Formula & System & Theory & Remark & V d-band center (minority spin, in the conduction band) relative to the valence band maximum [eV] & Lower edge of the minority-spin V d resonance in the conduction band relative to the valence band maximum [eV] & top of the spin-minority V d states lying in the conduction band relative to the valence band maximum [eV] & Electron occupancy of the spin-down (minority) V d level in the conduction band [%] & V character of the minority-spin V d resonance in the conduction band [%] \\
\hline
SiGe (F-43m) with V on 3.12% of the Si sites (7.3×10²⁰ cm⁻³) & ordered alloy, periodic array of neutral dopants, at the undoped r2SCAN lattice, no spin-orbit coupling & LAK on r²SCAN geometries & not checked against measurements & 2.59 & 1.83 & 3.48 & 0.0 & 36 \\